Simulation summary

We ran GGA-PBEsol on MoPt (Pmma) (+1% uniaxial strain along [100], other dimensions held) and found that its mean density of states in a window of roughly ±0.2 eV centred on E_F is 0.745 states/eV per atom, its average Fermi velocity is 3.732 10⁵ m/s, its E_strained − E_unstrained is 2.704 meV/atom and its uniaxial stress (tension positive) is 5.738 GPa.
We ran r²SCAN on PbCdAu₂S₃Te (Cm) (keeping the Ag₂CdPbS₃Te lattice) (remark: doubtful: a control may not isolate what it is meant to, or may not be quite as described) and found that its mean density of states in a window of roughly ±0.2 eV centred on E_F is 0.374 states/eV per atom, its Voigt–Reuss–Hill shear modulus is 3.77 GPa and its VRH-averaged elastic modulus E is 10.89 GPa.